DFT results

At the DFT-r2SCAN level, ordered Cd0.25Zn0.75Te0.25S0.25Se0.5 (Amm2, orthorhombic) (remark: without LO-TO splitting) shows an ω_max(Γ) of 257 cm^-1.
According to vdW-DF2, Zn3MnTe4 (P-42m, tetragonal) (+1.6% biaxial (110) strain at constant perpendicular cell length) has a calculated E_gap of 0.82 eV.